Simulation summary

D023-ZrGa$_{3}$(114), ZrGa$_{3}$ termination above ZrGa$_{3}$ by r2SCAN -> surface energy γ 1.1 J/m^2
BaSn$_{2}$Sb$_{2}$ in R$\bar{3}$m by HSE06 -> calculated 1L band gap 1.01 eV
Ba$_{2}$CuWO$_{6}$(112) in I4/mmm, a half-occupied layer of O termination above O by r2SCAN -> local magnetic moment of the topmost Cu atoms 0.62 μ_B
Sc3Ni2Zn3 in P-62m, (11-20) surface, ending in Zn over 2 Sc by r2SCAN -> electron work function 3.3 eV
Y$_{0.25}$Gd$_{0.75}$VO$_{4}$ in I4$_{1}$/amd, random substitutional alloy by r2SCAN -> alloy mixing energy E$_{mix}$ 0.4 meV per atom, enthalpic interaction parameter 0.014 eV per shared site, net magnetic spin moment μ$_{spin}$ 0.00 Bohr magnetons per atom, density 5.18 g/cm³, unit-cell volume increase over the Vegard value 0.0 %
ordered Hf$_{0.5}$Zr$_{0.5}$O$_{2}$ in Pc, Ta-for-Hf substitution paired with a Zr-site vacancy (TaHf–VZr), alloy in an ordered configuration by HSE06 (remark: Ta_Hf–v_Zr(+1) can rearrange into a lower defect; the host may rearrange around Ta_Hf–v_Zr(+1); Ta_Hf–v_Zr can rearrange into a lower defect; v_Zr(0) can rearrange into a lower defect; the host may rearrange around v_Zr(0); v_Zr can rearrange into a lower defect) -> E$_{b}$ for Fermi level at the host's own trapped hole's level (positive = bound) 0.30 eV
zincite (ZnO), Ga-for-Zn substitution paired with a Ga-for-Zn substitution (GaZn–GaZn) by HSE06 -> spin magnetic moment in the +2 charge state 0 μ_B
ordered AgAlTe$_{0.5}$Se$_{1.5}$(110) in C2, Te termination above Al, from the bulk band edges by HSE06 -> electron affinity (EA) 4.0 eV
Sm2BiO2 in I4/mmm by r2SCAN -> d$_{NN}$(Sm–O) 2.29 angstrom, d$_{NN}$(Sm–Bi) 3.61 angstrom
Sr7Hf(BO3)6 in R-3, Hf vacancy by r2SCAN with HSE06 band edges (remark: further charges may be stable) -> number of unpaired electrons in the -2 charge state 0.00, number of unpaired electrons in the -3 charge state 1, number of unpaired electrons in the -4 charge state 0.00
ordered ZnGe$_{0.5}$Si$_{0.5}$N$_{2}$ in I$\bar{4}$, Ge-site vacancy (VGe), Δμ from equilibrium with the host's decomposition products by r2SCAN with HSE06 band edges (remark: further charges may be stable) -> formation energy in the +4 charge state with the Fermi level at the valence band maximum 3.08 eV, formation energy in the +3 charge state with the Fermi level at the valence band maximum 3.77 eV, formation energy in the +2 charge state with the Fermi level at the valence band maximum 4.77 eV, formation energy in the +1 charge state with the Fermi level at the valence band maximum 6.56 eV, formation energy in the 0 charge state with the Fermi level at the valence band maximum 8.02 eV, formation energy in the -1 charge state with the Fermi level at the valence band maximum 9.91 eV
PtN2 in Pa-3, N vacancy, in equilibrium with the phases into which the crystal would decompose by r2SCAN with HSE06 band edges (remark: further charges may be stable) -> formation energy in the +1 charge state with the Fermi level at the valence band maximum 1.87 eV, formation energy in the 0 charge state with the Fermi level at the valence band maximum 2.64 eV, formation energy in the -1 charge state with the Fermi level at the valence band maximum 3.99 eV
V$_{5}$Te$_{4}$(100) in C2/m, Te termination above V by r2SCAN -> surface energy γ 0.4 J/m^2
orthorhombic MnNiGe in Pnma by r2SCAN -> μ$_{0M}$ 0.98 T, spin polarisation at the Fermi level -3 %
BaGaAlSe$_{4}$(210) in P4/nbm, BaSe (out of BaGaAlSe$_{2}$) termination above Se, GaAlSe (out of BaGaAlSe$_{2}$) and Se by r2SCAN+rVV10 -> surface energy γ 0.5 J/m^2
Ruddlesden-Popper Ba2SnO4 in I4/mmm, self-trapped electron by r2SCAN (remark: no self-trapped carrier was found) -> energy gain of the trapped state over the delocalized state 0.00 eV